Q: What does HSE06+D3(BJ) give for USeO₅ [P2₁/m] (remark: doubtful)?
A: The electron effective mass is 5.86 mₑ.

Q: What does PBEsol give for Y3Cu2Pd2Ga4 [Cm]?
A: The average volume per atom is 18.0 Å3/atom.

Task: estimate the r2SCAN result for Al substituting for Ni in Nb2PtNi [P4/mmm] (1 in 8).
Answer: N(E) within ~0.4 eV of E_F 0.666 states/eV per atom

Task: estimate the HISS result for a 2D slab of CoSb₂O₃Br₂ [P-1] (2 layers) (remark: not the ground state).
Answer: ionization potential 7.27 eV

Task: estimate the DD-r2SCANH result for a neutral K vacancy (VK) (6-fold site) in K₂AsHF₆ [P1] (30-atom cell).
Answer: calculated gap between the highest occupied and lowest unoccupied levels 6.315 eV, cell spin magnetic moment 1 μB and maximum site-projected spin moment 0.349 μB

Task: estimate the r2SCAN result for Hf₄GaN₂ [P2₁/m].
Answer: N(E) within ~0.4 eV of E_F 0.329 states/eV per atom

Q: What does rMS-RPBEl give for the (110) surface of Fr2Te3 [Cmc21] (13.9 Å film) (remark: doubtful: it includes the strain energy of another functional's geometry)?
A: The surface energy is 0.05 J/m2.

Q: What does SCAN+rVV10 give for a neutral S vacancy (site 3 of 5) in W2MoS5Te [P3m1] (36-atom cell)?
A: The cell spin magnetic moment is 0.072 μB and the maximum site-projected spin moment is 0.022 μB.

Q: What does r2SCAN give for Co substituting for Cu in Cu3N [Pm-3m] (1 in 24)?
A: The cell spin magnetic moment is 2 μB and the maximum site-projected spin moment is 1.724 μB.

Task: estimate the r2SCAN result for the (11-20) facet of KNbO₃ (potassium niobate) [R-3] (10.9 Å film).
Answer: surface energy 0.50 J/m2

Q: What does HSE06 give for MgSnSi₂O₆ [C2/c]?
A: The calculated maximum gap around the Fermi energy is 4.248 eV and the calculated gap between the highest occupied and lowest unoccupied levels is 4.248 eV.

Q: What does r2SCAN give for a neutral Zr vacancy (VZr) in ZrRuP (zirconium ruthenium phosphide) [P31m] (27-atom cell, from the pure elements)?
A: The defect formation energy is 2.97 eV.